Simulation summary

| crystal | case | theory | remark | isotropic ¹³C hyperfine coupling a [MHz] | axial ¹³C hyperfine coupling b (A∥ = a + 2b) [MHz] | net spin on the atom (in its Voronoi cell) [electrons] |
|---|---|---|---|---|---|---|
| cubic diamond (C) | interstitial C neighboring a substitutional As atom, charge 0, spin 1/2, about Cs symmetry, nucleus: C with 4 C at 1.45 to 1.58 Å, 2.22 Å from the atom with the most spin, mean of 2 alike | DD-PBE0 on HSE06 geometries | its atoms moved far from the named sites | 65.9 | 5.47 | 0.041 |